Calculated properties

bare NiAl(110), surface Al atom (bonded to 6 Ni and 4 Al, and to Zn of the adsorbate; level with the adsorbate-free surface's top heavy atom; one of 2 alike) beside intact adsorbed ZnMe2, coverage 1.08 per nm² by r²SCAN ΔSCF on r²SCAN+rVV10 geometries (remark: its lab check passed, but had no case like this; its calibration, in a metal, may not carry over; at best metastable, as a reacted form is lower) -> E_B(Al 2p3/2) (E_F = 0, calibrated to one experimental line) 72.39 eV
clean (0001) face of Al₂O₃ in the alpha phase, surface Al atom (bonded to 5 O; 1.5 Å below the adsorbate-free surface's top heavy atom) beside intact adsorbed BCl3, adsorbed at an areal density of 0.73/nm² by PBEsol ΔSCF on r²SCAN+rVV10 geometries (remark: its lab check passed, but had no case like this; its calibration, in a metal, may not carry over; at best metastable, as a reacted form is lower; a bond of the surface opens) -> E_B(Al 2p3/2) (adsorbate-free surface E_vac = 0, calibrated to one experimental line) 78.79 eV
bare RuAl(110), surface Al atom (bonded to 6 Ru and 4 Al; level with the surface's top heavy atom; one of 8 alike) by PBEsol ΔSCF on r²SCAN+rVV10 geometries (remark: its lab check passed, but had no case like this; its calibration, in a metal, may not carry over) -> E_B(Al 2p3/2) (E_F = 0, calibrated to one experimental line) 71.82 eV